Crystal  Space group  System  Method  ΔEf [eV/atom]
trigonal Sc2NiSe5  P-3m1  -  r2SCAN+rVV10  -1.3
cubic MoTaBa2O6  Fm-3m  -  r2SCAN  -3.0
cubic WOs4Mn3Ba8O24  Pm-3m  -  r2SCAN+U  -2.4
Ti2CoB6  Pmma  -  r2SCAN  -0.7
Nb5B3  Pnma  -  r2SCAN  -0.6
monoclinic ZnRu2Ba2Sb4  P2/m  -  r2SCAN  -0.6
cubic Sc2GeSe4  Fd-3m  -  r2SCAN+rVV10  -1.4
monoclinic Fe2Mg2Se5  C2/m  -  r2SCAN+rVV10  -0.8
orthorhombic InZn2Co  Cmcm  -  r2SCAN  0.1
monoclinic ReScAs3  P2_1/m  nonmagnetic calculation  r2SCAN+rVV10  -0.5
cubic GaRu4Fe3  Im-3m  -  r2SCAN  -0.1
monoclinic VFe2O5  Cc  -  HSE06  -2.1